Calculated properties

Within DFT-r2SCAN, Cd₃Ti (P6₃/mmc) is found to have a V/N of 20.2 Å^3/atom.
TlAgF2 (Pnma) (no spin) was studied in DFT-r2SCAN, where its V/N equals 17.0 Å^3/atom.